DFT results

PET-MAD (a learned potential) run on oxygen adsorbed on Al(111) with a subsurface Pt layer finished: oxygen adsorption energy (θ = 1/4 ML) = -5.35 eV, E_ads(O) from 1/4 to 1/2 ML = -6.08 eV, oxygen adsorption energy for the coverage step from 1/2 to 1 ML = -6.70 eV, wavenumber of the perpendicular mode of adsorbed O at 1/4 ML = 429 cm^-1
PET-MAD (a learned potential) run on O/Pt(1 ML)/Pd(111) (ε = +3%) finished: oxygen adsorption energy (θ = 1/4 ML) = -2.20 eV, E_ads(O) from 1/4 to 1/2 ML = -1.60 eV, oxygen adsorption energy for the coverage step from 1/2 to 1 ML = -0.532 eV, wavenumber of the perpendicular mode of adsorbed O at 1/4 ML = 412 cm^-1
r2SCAN (our DFT code) run on O/Al(1 ML)/Ru(0001) (ε = +3%) finished: oxygen adsorption energy (θ = 1/4 ML) = -4.58 eV, E_ads(O) from 1/4 to 1/2 ML = -4.68 eV, ΔΦ at 1/4 ML = 0.33 eV, wavenumber of the perpendicular mode of adsorbed O at 1/4 ML = 474 cm^-1
PET-MAD (a learned potential) run on oxygen chemisorbed on a one-atom-thick magnesium overlayer on the (0001) face of zirconium finished: oxygen adsorption energy (θ = 1/4 ML) = -5.71 eV, E_ads(O) from 1/4 to 1/2 ML = -6.01 eV, oxygen adsorption energy for the coverage step from 1/2 to 1 ML = -5.84 eV, wavenumber of the perpendicular mode of adsorbed O at 1/4 ML = 340 cm^-1
PET-MAD (a learned potential) run on O/Zn/Zn/Rh(111) finished: oxygen adsorption energy (θ = 1/4 ML) = -3.00 eV, E_ads(O) from 1/4 to 1/2 ML = -2.71 eV, oxygen adsorption energy for the coverage step from 1/2 to 1 ML = -0.233 eV, wavenumber of the perpendicular mode of adsorbed O at 1/4 ML = 375 cm^-1
BEEF-vdW (Quantum ESPRESSO) run on oxygen on a monolayer of Os on W(110) at -3% strain finished: oxygen adsorption energy (θ = 1/4 ML) = -2.98 eV, E_ads(O) from 1/4 to 1/2 ML = -1.79 eV, oxygen adsorption energy for the coverage step from 1/2 to 1 ML = -1.86 eV, ΔΦ at 1/4 ML = 0.00 eV, wavenumber of the perpendicular mode of adsorbed O at 1/4 ML = 476 cm^-1
PET-MAD (a learned potential) run on oxygen adlayer on a Mg(0001) slab strained by -1.3% finished: oxygen adsorption energy (θ = 1/4 ML) = -5.53 eV, E_ads(O) from 1/4 to 1/2 ML = -5.77 eV, oxygen adsorption energy for the coverage step from 1/2 to 1 ML = -5.71 eV, wavenumber of the perpendicular mode of adsorbed O at 1/4 ML = 267 cm^-1
r2SCAN (VASP) run on oxygen adsorbed on +7%-strained Ni(111) with a subsurface Cu layer finished: oxygen adsorption energy (θ = 1/4 ML) = -3.17 eV, E_ads(O) from 1/4 to 1/2 ML = -2.41 eV, ΔΦ at 1/4 ML = 0.59 eV, wavenumber of the perpendicular mode of adsorbed O at 1/4 ML = 444 cm^-1
HSE06 (our DFT code) run on oxygen on a monolayer of Al on V(110) at -0.6% strain finished: oxygen adsorption energy (θ = 1/4 ML) = -4.17 eV, E_ads(O) from 1/4 to 1/2 ML = -4.11 eV, oxygen adsorption energy for the coverage step from 1/2 to 1 ML = -4.50 eV, ΔΦ at 1/4 ML = 0.31 eV
r2SCAN (our DFT code, free layers: 2, layers: 4) run on O/Tc(1 ML)/Mo(110) (ε = +6%) finished: oxygen adsorption energy (θ = 1/4 ML) = -3.83 eV, E_ads(O) from 1/4 to 1/2 ML = -3.78 eV, oxygen adsorption energy for the coverage step from 1/2 to 1 ML = -3.02 eV, wavenumber of the perpendicular mode of adsorbed O at 1/4 ML = 372 cm^-1
PET-MAD (a learned potential) run on oxygen adlayer on a Pt(111) slab strained by +2% finished: oxygen adsorption energy (θ = 1/4 ML) = -2.26 eV, E_ads(O) from 1/4 to 1/2 ML = -1.66 eV, oxygen adsorption energy for the coverage step from 1/2 to 1 ML = -0.634 eV, wavenumber of the perpendicular mode of adsorbed O at 1/4 ML = 433 cm^-1
HSE06 (our DFT code, free layers: 2, k points: 12, layers: 4) run on oxygen adlayer on an Al(111) slab strained by +2% finished: oxygen adsorption energy (θ = 1/4 ML) = -4.46 eV, E_ads(O) from 1/4 to 1/2 ML = -4.90 eV, oxygen adsorption energy for the coverage step from 1/2 to 1 ML = -5.15 eV, ΔΦ at 1/4 ML = -0.11 eV
r2SCAN (VASP, four layers) run on O* on the Ni monolayer of Ni/Zn/Cu(111) with +3% applied strain finished: oxygen adsorption energy (θ = 1/4 ML) = -2.81 eV, ΔΦ at 1/4 ML = 0.52 eV, wavenumber of the perpendicular mode of adsorbed O at 1/4 ML = 481 cm^-1
BEEF-vdW (VASP) run on oxygen adlayer on a Re(0001) slab strained by +7% finished: oxygen adsorption energy (θ = 1/4 ML) = -3.67 eV, E_ads(O) from 1/4 to 1/2 ML = -3.58 eV, ΔΦ at 1/4 ML = 0.01 eV, wavenumber of the perpendicular mode of adsorbed O at 1/4 ML = 452 cm^-1
PET-MAD (a learned potential) run on oxygen adlayer on a Zn(0001) slab strained by +9% finished: oxygen adsorption energy (θ = 1/4 ML) = -3.40 eV, E_ads(O) from 1/4 to 1/2 ML = -3.20 eV, oxygen adsorption energy for the coverage step from 1/2 to 1 ML = -1.03 eV, wavenumber of the perpendicular mode of adsorbed O at 1/4 ML = 284 cm^-1
the mean of r2SCAN and BEEF-vdW run on O_ads on Os/Ru(0001) capped with one monolayer of Rh finished: oxygen adsorption energy (θ = 1/4 ML) = -1.83 eV, E_ads(O) from 1/4 to 1/2 ML = -1.17 eV, oxygen adsorption energy for the coverage step from 1/2 to 1 ML = -0.366 eV, ΔΦ at 1/4 ML = 0.87 eV, wavenumber of the perpendicular mode of adsorbed O at 1/4 ML = 477 cm^-1, swap energy of the two topmost layers of the oxygen-covered surface = 0.082 eV per atom
PET-MAD (a learned potential) run on oxygen chemisorbed on a one-atom-thick ruthenium overlayer on the (111) face of gold finished: oxygen adsorption energy (θ = 1/4 ML) = -4.95 eV, E_ads(O) from 1/4 to 1/2 ML = -4.03 eV, oxygen adsorption energy for the coverage step from 1/2 to 1 ML = -3.41 eV, wavenumber of the perpendicular mode of adsorbed O at 1/4 ML = 353 cm^-1
PET-MAD (a learned potential) run on O/Mg(1 ML)/Hf(0001) (ε = -2.5%) finished: oxygen adsorption energy (θ = 1/4 ML) = -5.31 eV, E_ads(O) from 1/4 to 1/2 ML = -6.24 eV, oxygen adsorption energy for the coverage step from 1/2 to 1 ML = -5.34 eV, wavenumber of the perpendicular mode of adsorbed O at 1/4 ML = 311 cm^-1
PET-MAD (a learned potential) run on O* on -3%-strained Re/Re/Ta(110) finished: oxygen adsorption energy (θ = 1/4 ML) = -4.96 eV, E_ads(O) from 1/4 to 1/2 ML = -4.58 eV, oxygen adsorption energy for the coverage step from 1/2 to 1 ML = -3.85 eV, wavenumber of the perpendicular mode of adsorbed O at 1/4 ML = 527 cm^-1
BEEF-vdW (Quantum ESPRESSO, free layers: 2, k points: 12, layers: 4) run on O* on -2%-strained Rh/Rh/Ru(0001) finished: oxygen adsorption energy (θ = 1/4 ML) = -1.85 eV, wavenumber of the perpendicular mode of adsorbed O at 1/4 ML = 494 cm^-1
r2SCAN (VASP) run on O/Rh(1 ML)/Os(0001) (ε = +1.6%) finished: oxygen adsorption energy (θ = 1/4 ML) = -2.05 eV, E_ads(O) from 1/4 to 1/2 ML = -1.55 eV, oxygen adsorption energy for the coverage step from 1/2 to 1 ML = -0.707 eV, ΔΦ at 1/4 ML = 0.51 eV, wavenumber of the perpendicular mode of adsorbed O at 1/4 ML = 448 cm^-1
the mean of r2SCAN and BEEF-vdW run on oxygen adlayer on a Nb(110) slab strained by -2.5% finished: oxygen adsorption energy (θ = 1/4 ML) = -4.62 eV, E_ads(O) from 1/4 to 1/2 ML = -4.41 eV, oxygen adsorption energy for the coverage step from 1/2 to 1 ML = -3.64 eV, ΔΦ at 1/4 ML = -0.02 eV, wavenumber of the perpendicular mode of adsorbed O at 1/4 ML = 475 cm^-1, swap energy of the two topmost layers of the oxygen-covered surface = 0.00 eV per atom
r2SCAN (our DFT code, four layers) run on oxygen chemisorbed on a one-atom-thick tungsten overlayer on the (110) face of molybdenum finished: oxygen adsorption energy (θ = 1/4 ML) = -4.32 eV, ΔΦ at 1/4 ML = -0.15 eV
HSE06 (our DFT code) run on O_ads on (0001)-oriented Be finished: oxygen adsorption energy (θ = 1/4 ML) = -3.90 eV, E_ads(O) from 1/4 to 1/2 ML = -3.69 eV, oxygen adsorption energy for the coverage step from 1/2 to 1 ML = -1.67 eV, ΔΦ at 1/4 ML = 0.46 eV
r2SCAN (VASP) run on oxygen adsorbed on -4.5%-strained Ir(111) with a subsurface Os layer finished: oxygen adsorption energy (θ = 1/4 ML) = -1.26 eV, E_ads(O) from 1/4 to 1/2 ML = -0.693 eV, ΔΦ at 1/4 ML = 0.60 eV, wavenumber of the perpendicular mode of adsorbed O at 1/4 ML = 534 cm^-1
the mean of r2SCAN and BEEF-vdW run on oxygen on Au(111) finished: oxygen adsorption energy (θ = 1/4 ML) = -0.0502 eV, ΔΦ at 1/4 ML = 0.66 eV, wavenumber of the perpendicular mode of adsorbed O at 1/4 ML = 366 cm^-1, swap energy of the two topmost layers of the oxygen-covered surface = 0.00 eV per atom
PET-MAD (a learned potential) run on oxygen adlayer on an Ir(111) slab strained by +4.5% finished: oxygen adsorption energy (θ = 1/4 ML) = -3.20 eV, E_ads(O) from 1/4 to 1/2 ML = -2.43 eV, oxygen adsorption energy for the coverage step from 1/2 to 1 ML = -1.65 eV, wavenumber of the perpendicular mode of adsorbed O at 1/4 ML = 389 cm^-1
r2SCAN (our DFT code) run on O/Re(1 ML)/W(110) (ε = +4%) finished: oxygen adsorption energy (θ = 1/4 ML) = -3.75 eV, E_ads(O) from 1/4 to 1/2 ML = -3.43 eV
BEEF-vdW (Quantum ESPRESSO) run on O/Ru(1 ML)/Ir(111) (ε = +8%) finished: oxygen adsorption energy (θ = 1/4 ML) = -3.00 eV, E_ads(O) from 1/4 to 1/2 ML = -2.32 eV, ΔΦ at 1/4 ML = 0.26 eV, wavenumber of the perpendicular mode of adsorbed O at 1/4 ML = 384 cm^-1
PET-MAD (a learned potential) run on oxygen chemisorbed on a one-atom-thick titanium overlayer on the (111) face of platinum finished: oxygen adsorption energy (θ = 1/4 ML) = -6.61 eV, E_ads(O) from 1/4 to 1/2 ML = -6.48 eV, oxygen adsorption energy for the coverage step from 1/2 to 1 ML = -5.87 eV, wavenumber of the perpendicular mode of adsorbed O at 1/4 ML = 535 cm^-1
BEEF-vdW (Quantum ESPRESSO) run on oxygen on a monolayer of Cu on Rh on Ru(0001) finished: oxygen adsorption energy (θ = 1/4 ML) = -1.66 eV, E_ads(O) from 1/4 to 1/2 ML = -0.597 eV, oxygen adsorption energy for the coverage step from 1/2 to 1 ML = 0.767 eV
PET-MAD (a learned potential) run on O* on the Rh monolayer of Rh/Pd/Ir(111) with +8% applied strain finished: oxygen adsorption energy (θ = 1/4 ML) = -3.87 eV, E_ads(O) from 1/4 to 1/2 ML = -3.14 eV, oxygen adsorption energy for the coverage step from 1/2 to 1 ML = -2.54 eV, wavenumber of the perpendicular mode of adsorbed O at 1/4 ML = 334 cm^-1